With DFT-PBEsol, we obtain for a lone Mo adatom at a square-microfaceted A step on Pt(111) (remark: the same calculation in r2SCAN+rVV10 missed its lab check on metal adatoms; the adatom is metastable, as it's lower once it enters or rearranges the surface; functionals disagree on its spin) an adsorption energy at the step's foot, from the free atom (negative if bound) of -6.832 eV.

With DFT-PBEsol, we obtain for a single Ag adatom at a B step (with a triangular microfacet) of Ir(111) (remark: the same calculation in r2SCAN+rVV10 missed its lab check on metal adatoms) an adsorption energy at the step's foot, from the free atom (negative if bound) of -3.436 eV.

Calculations on Al/Ta(110), single adatom at a close-packed step with DFT-PBEsol (remark: the same calculation in r2SCAN+rVV10 missed its lab check on metal adatoms) yield an adsorption energy at the step's foot, from the free atom (negative if bound) of -4.720 eV.

With r²SCAN+rVV10, we obtain for a single Sb adatom at a B step (with a triangular microfacet) of Cu(111) (remark: not checked against measurements) an adsorption energy at the step's foot, from the free atom (negative if bound) of -4.142 eV.

With DFT-PBEsol, we obtain for a single Zn adatom at a close-packed step of Ag(100) (remark: the same calculation in r2SCAN+rVV10 missed its lab check on metal adatoms) an adsorption energy at the step's foot, from the free atom (negative if bound) of -1.655 eV.

With r²SCAN+rVV10, we obtain for a single Zn adatom at an A step (with a square microfacet) of Rh(111) (remark: this method missed its lab check on metal adatoms; the slab's magnetism may be an artefact) an adsorption energy at the step's foot, from the free atom (negative if bound) of -3.045 eV.

With RPBE, we obtain for a single Ti adatom at a B step (with a triangular microfacet) of Ru(0001) (remark: the same calculation in r2SCAN+rVV10 missed its lab check on metal adatoms) an adsorption energy at the step's foot, from the free atom (negative if bound) of -5.885 eV.

Calculations on Hf/Al(100), single adatom at a close-packed step with DFT-PBEsol (remark: the same calculation in r2SCAN+rVV10 missed its lab check on metal adatoms; the adatom is metastable, as it's lower once it enters or rearranges the surface) yield an adsorption energy at the step's foot, from the free atom (negative if bound) of -5.665 eV.